| formula | case | method | remark | result |
|---|---|---|---|---|
| amorphous SiO₂ surface bearing 4.1 OH groups per nm² | reaction O-H* + (O)2ZrCl2* → (O)3ZrCl* + HCl (later ligand exchange; following O-H* + ZrCl4 → O-ZrCl3* + HCl and then O-H* + O-ZrCl3* → (O)2ZrCl2* + HCl; the grafted Zr is bonded to two O and one OH of the surface), 1.45 nm² surface cell | transition-state theory on rev-vdW-DF2//r2SCAN+rVV10 | r2SCAN+rVV10 missed its lab check on barriers; one patch of a glass that a learned potential made; the products lie above the transition state | log10 of the rate coefficient for crossing the barrier, in s⁻¹, at 100 °C 2.7; log10 of the rate coefficient for crossing the barrier, in s⁻¹, at 200 °C 4.9; log10 of the rate coefficient for crossing the barrier, in s⁻¹, at 300 °C 6.4; log10 of the rate coefficient for crossing the barrier, in s⁻¹, at 400 °C 7.5 |
| β-Si₃N₄(0001), surface coverage 6.0 NH₂ nm⁻² and 6.0 NH nm⁻² | reaction N-AlEt2* + NH3 → N-AlEt(NH2)* + C2H6 (co-reactant's ligand exchange; following N-H* + AlEt3 → N-AlEt2* + C2H6; the grafted Al is bonded to one N and two NH2 of the surface), 1.50 nm² surface cell | transition-state theory on HSE06-D3(BJ)//r2SCAN+rVV10 | r2SCAN+rVV10 missed its lab check on barriers; a higher saddle may lie on the way; a lower path may exist | log10 k_ads→TS (k in s⁻¹) at 300 °C -2.6; log10 k_ads→TS (k in s⁻¹) at 400 °C -0.5 |
| H-covered Si(100)-(2×1) at 1 ML (one H per dimer atom) | reaction Si-H* + CoCp2 → Si-Co(C5H5)* + CpH (ligand exchange on a hydrogen-ended surface), 1.18 nm² surface cell | transition-state theory on rev-vdW-DF2//r2SCAN+rVV10 | not checked against measurements; a spin crossing wasn't calculated; the products lie above the transition state | log10 k_ads→TS (k in s⁻¹) at 100 °C -5.5; log10 k_ads→TS (k in s⁻¹) at 200 °C -1.5; log10 k_ads→TS (k in s⁻¹) at 300 °C 1.0; log10 k_ads→TS (k in s⁻¹) at 400 °C 2.8 |
| otherwise clean Si(001)-2×1 | reaction PH2* → PH* + H* (decomposition of an adsorbed fragment; the group's H moves to a surface Si atom that is two bonds from its site, and its P atom bonds to a surface Si atom that is two bonds from its site) at the two atoms of one dimer (Ge-PH2 and Ge-H), 2.36 nm² cell | transition-state theory on HSE06-D3(BJ)//r2SCAN+rVV10 | r2SCAN+rVV10 missed its lab check on barriers; a bare dimer is flat rather than buckled in some state | log10 of the rate coefficient for crossing the barrier, in s⁻¹, at 400 °C 5.5; log10 of the rate coefficient for crossing the barrier, in s⁻¹, at 600 °C 7.1; log10 of the rate coefficient for crossing the barrier, in s⁻¹, at 800 °C 8.2; log10 of the rate coefficient for crossing the barrier, in s⁻¹, at 1000 °C 8.9 |
| otherwise hydrogen-covered 4H-SiC(0001) | reaction CH3* → CH2* + H* (decomposition of an adsorbed fragment; the group's H moves to a surface Si atom that is two bonds from its site) at two neighbouring top atoms (Si-CH3 and bare Si), 0.98 nm² surface cell | transition-state theory on r2SCAN+rVV10 | this method missed its lab check on barriers | log10 of the rate coefficient for crossing the barrier, in s⁻¹, at 1100 °C 8.4; log10 of the rate coefficient for crossing the barrier, in s⁻¹, at 1350 °C 9.1; log10 of the rate coefficient for crossing the barrier, in s⁻¹, at 1600 °C 9.6 |
| GaN(10-10), with one NH2 on each top Ga and one H on each top N | reaction N-H* + SiMe3(NMe2) → N-SiMe3* + HNMe2 (first ligand exchange), 0.99 nm² cell | transition-state theory on rev-vdW-DF2//r2SCAN+rVV10 | r2SCAN+rVV10 missed its lab check on barriers | log10 k_ads→TS (k in s⁻¹) at 100 °C -9.5; log10 k_ads→TS (k in s⁻¹) at 200 °C -4.8; log10 k_ads→TS (k in s⁻¹) at 300 °C -1.7; log10 k_ads→TS (k in s⁻¹) at 400 °C 0.4 |
| adsorbate-free amorphous HfO₂ | ligand transfer O* + NbF5 → O-NbF4* + F*, which hands F to a top Hf atom (originally bonded to 5 O), 1.19 nm² surface cell | transition-state theory on RPBE//r2SCAN+rVV10 | not checked against measurements; a higher saddle may lie on the way; a ligand has nearly transferred in the adsorbed state; one patch of a glass that a learned potential made | log10 k_ads→TS (s⁻¹) at 150 °C, adsorbed state as reactant 5.6; log10 k_ads→TS (s⁻¹) at 250 °C, adsorbed state as reactant 6.9; log10 k_ads→TS (s⁻¹) at 350 °C, adsorbed state as reactant 7.9 |
| hydroxylated rutile SnO2(110), with 4.7 terminal OH and 4.7 bridging OH per nm² | reaction (O)2Sn(NMe2)2* + H2O → (O)2Sn(NMe2)(OH)* + HNMe2 (co-reactant's ligand exchange; following O-H* + Sn(NMe2)4 → O-Sn(NMe2)3* + HNMe2 and then O-H* + O-Sn(NMe2)3* → (O)2Sn(NMe2)2* + HNMe2; the grafted Sn is bonded to two O of the surface), 1.29 nm² cell | transition-state theory on rev-vdW-DF2//r2SCAN+rVV10 | r2SCAN+rVV10 missed its lab check on barriers; a lower path may exist; sensitive to the slab's thickness; the products lie above the transition state; the starting fragment isn't quite the equation's | log10 k_ads→TS (k in s⁻¹) at 300 °C 8.9; log10 k_ads→TS (k in s⁻¹) at 400 °C 9.5 |